First-principles data

Within DFT-r2SCAN, Ta2Cr (I4/mmm, no. 139) (+1% axial strain along [110] at fixed cross-section) is found to have a N(E) within ~0.2 eV of EF of 1.123 states/eV per atom, a Fermi-surface average of vF of 3.795 10⁵ m/s, an E_strained − E_unstrained of 1.400 meV/atom and an axial stress under uniaxial loading (tensile positive) of 2.697 GPa. Sb2GaP2As (I4mm, no. 107) was studied in DFT-HSE06 (remark: doubtful: it includes the strain energy of another functional's geometry), where its ΔHf equals 0.1 eV atom⁻¹. Sc2AlCo3 (R-3m, no. 166) (keeping the Sc2FeCo3 lattice) was studied in DFT-PBEsol, where its bulk modulus K equals 181 GPa. sodium zinc arsenate (I-4, no. 82) was studied in r²SCAN+SOC, where its calculated Eg^dir equals 3.735 eV. Measurements on ZnSe (sphalerite, F-43m) find a band gap of 2.58 eV (at Γ). Within DFT (LDA), 4H-zinc(II) selenide (P6_3mc, no. 186) (P63mc configuration 2 prior to optimization) is found to have a calculated Eg^dir of 1.047 eV. TiCoNi2 (P4/mmm, no. 123) (keeping the TiNi2Pd lattice) was studied in DFT-r2SCAN, where its bulk modulus K equals 119 GPa. Within DFT-PBEsol, RbK4CuAs2 (R-3m, no. 166) (keeping the RbK4CuSb2 lattice) is found to have a stiffness matrix element C33 of 7.64 GPa, a stiffness matrix element C44 of 2.69 GPa, a Hill-averaged Poisson ratio of 0.274, a vL (polycrystal) of 2.206 km/s, a polycrystalline transverse sound velocity of 1.230 km/s and a Debye temperature from elastic constants of 124.3 K. 2H-MoSSe was studied in optB88-vdW (remark: doubtful: it includes the strain energy of another functional's geometry), where its ΔHf equals -0.8 eV atom⁻¹. Within DFT-r2SCAN, Hf5C4O (R-3m, no. 166) (ε_[11-20] = -3%, uniaxial) is found to have a cell length c of 40.23 Å, a mass density of 13.02 g/cm^3, a mean distance to the closest neighbouring atom of 2.249 Å, a minimum first-shell distance around Hf of 2.195 Å, a largest Hf–ligand distance in the first coordination shell of 2.395 Å and an average Poisson strain of 0.637 %. NaAgO2 (Cmcm) was studied in TPSS, where its directional harmonic mean hole mass ⟨1/mh*⟩⁻¹ equals 2.066 m0. CsBrF6 (R-3m) (-3% uniaxial strain along [0001]) was studied in DFT-HSE06, where its electron effective mass m* equals 1.89 m0. POI3 (Pmn2_1, no. 31) (ε_[001] = +0.5%, uniaxial) was studied in HSE06+D3 (remark: doubtful: the cell may not be fully relaxed), where its minimum first-shell distance around I equals 2.412 Å and its largest I–ligand distance in the first coordination shell equals 2.911 Å.